Y6CoCu5 (Immm), (001) surface, 7.2 Å film by HSE12 -> electron work function 3.2 eV
Zn4SeTe2S (Cm) by PBEsol -> calculated density 5.374 g cm⁻³, mean nearest-neighbour distance 2.441 Å, a 15.16 Å, cell parameter along the b axis 4.096 Å, unit-cell edge length c 7.053 Å, β (conventional cell) 117.7 degrees
CdHgZnS3 (P2_1), Sn replacing Hg (Sn_Hg), 1 in 6 by MACE-MPA-0 (machine-learned potential) -> substitution energy E_sub 0.1 eV
L12 ZrPt3 (Pm-3m) by vdW-DF2 -> calculated band gap Eg 0.0 eV
ordered AlP0.5Sb0.5 (Pmc2_1), (1 1 0)-oriented surface, 10.6 Å film by HSE06 -> ionization potential (IP) 5.7 eV
ScSbTe (Pnma), (0 1 0)-oriented surface, 6.1 Å film by PBEsol -> electronic DOS in a window of about ±0.2 eV centered on the Fermi energy 0.563 states/eV per atom
YSc4 (C2/m), neutral antisite Sc on the Y sublattice (Sc_Y), 30-atom cell by r2SCAN -> avg. 1NN radial relaxation around the defect (+ outward, − inward) -0.041 Å, displacement d_max of the most displaced host atom 0.049 Å
chalcopyrite CdGeP2, Bi replacing P (Bi_P), 1 in 16 by PBEsol -> substitution energy E_sub 1.1 eV
Ti2VGe2 (P4/mbm), neutral antisite Ti on the Ge sublattice (Ti_Ge), 30-atom cell, from the pure elements by WC (remark: doubtful: it includes the strain energy of another functional's geometry) -> formation energy E_f 2.8 eV
Li6S2Se (I4/mmm), (1 0 1)-oriented surface, 15.8 Å film by vdW-DF (remark: doubtful: it includes the strain energy of another functional's geometry) -> γ_surf 0.6 J/m^2
TiV2Cr (P4/mmm), (1 1 0)-oriented surface, 8.3 Å film by r2SCAN -> electronic DOS in a window of about ±0.2 eV centered on the Fermi energy 1.034 states/eV per atom
TiGeO4 (Pmc2_1), Cl replacing O (Cl_O) (next to 2 Ge and 1 Ti), 1 in 16 by r²SCAN50 (remark: doubtful: a hybrid seldom loses a moment, so this one has probably kept a false state from its start) -> calculated widest band gap in the vicinity of the Fermi level 6.079 eV, calculated energy separation between the highest filled and lowest empty states 0.000 eV, net spin magnetization integrated over the cell 0.000 μB, highest spin magnetic moment among all atomic sites 0.000 μB
Y2ScH3I6 (Cm) by HSE06+D3(BJ) -> calculated band gap Eg 3.2 eV
HfZrRuRh (F-43m), (1 1 0)-oriented surface, 4.6 Å film by r2SCAN -> γ_surf 1.8 J/m^2
Ba2Sr2Zn (I4/mmm) by PET-OMAD-S (machine-learned potential) -> mean atomic volume 45 Å^3/atom
ordered Cd0.2Hg0.8S0.4Se0.6 (Imm2), (1 0 0)-oriented surface, 8.5 Å film by LDA (remark: doubtful: it includes the strain energy of another functional's geometry) -> γ_surf 0.3 J/m^2
ordered Ta0.5Nb0.5Rh3Co3Al (Imm2) by r2SCAN -> electronic DOS in a window of about ±0.4 eV centered on the Fermi energy 0.967 states/eV per atom, mixing enthalpy with respect to Amm2 TaRh3Co3Al and Amm2 NbRh3Co3Al 0.060 meV/atom
CaZn4Ge3 (P4/mmm) by HISS -> electronic DOS in a window of about ±0.4 eV centered on the Fermi energy 0.118 states/eV per atom
MgAu5Al2 (Cmmm) by LAK (remark: doubtful: it includes the strain energy of another functional's geometry) -> formation energy from the elements -0.2 eV atom⁻¹
LaY2BiTe2 (C2/m) by r2SCAN -> mean atomic volume 32 Å^3/atom
K2TlSbCl6 (R3), neutral Cl vacancy (site 1 of 2), 30-atom cell by mBEEF -> net spin magnetization integrated over the cell 1.001 μB, highest spin magnetic moment among all atomic sites 0.366 μB
Fe2CoNi (R3m), (11-20)-oriented surface, 6.2 Å film by PBEsol -> total magnetic moment per atom 2.0 μB/atom
In8Sn3 (C2/m) by WC -> electronic DOS in a window of about ±0.4 eV centered on the Fermi energy 0.453 states/eV per atom
Ti2MnFeRh2Al2 (P-4m2), neutral Al vacancy (V_Al), 32-atom cell by r2SCAN (remark: doubtful) -> electronic DOS in a window of about ±0.4 eV centered on the Fermi energy 0.555 states/eV per atom, spin polarisation of the electronic states near the Fermi level 0.45 %, net spin magnetization integrated over the cell 5.932 μB, highest spin magnetic moment among all atomic sites 3.581 μB